formula; symmetry; case; theory; result
NaPoSe₂ (101); I4₁/amd, no. 141; 10.7 Å slab; DFT (PBEsol); E_vac − E_F 3.9 eV
δ′-SrSiO₃; P2₁/c, no. 14; indium on the silicon site (site 1 of 2), site fraction 1/8; r2SCAN+D4; "net spin magnetization integrated over the cell 1 Bohr magnetons; largest local spin magnetic moment μ_spin 0.704 Bohr magnetons"
TiTaPt₂Al₄; Pmm2, no. 25; neutral platinum vacancy (next to 6 Al, 2 Pt, 2 Ta and 2 Ti), vs. pure elements, 32 atoms/cell; DFT (PBEsol); formation enthalpy 2.9 eV
Si₁₁C; P4̄m2, no. 115; -; BEEF-vdW; DOS within ~0.4 eV of E_F 0.050 states/eV per atom